Computed values

Compound	Case	Functional	Remark	Energy of the triplet relative to the singlet [kJ/mol]
gaseous Ni(dmamp)2	dmamp: 1-dimethylamino-2-methyl-2-propoxo	ωB97M(2)//PBE0-D3(BJ)	a ground state's spin is unsure	71.0
gaseous Ru(PF3)3	-	ωB97M(2)//PBE0-D3(BJ)	a ground state's spin is unsure	22.5
gaseous [VCl4]2	-	r²SCAN-D4//PBE0-D3(BJ)	a ground state's spin is unsure	-0.1
gaseous Ru(SiH3)Cp	-	PBE0-D3(BJ)//ωB97X-D3(BJ)	-	44.7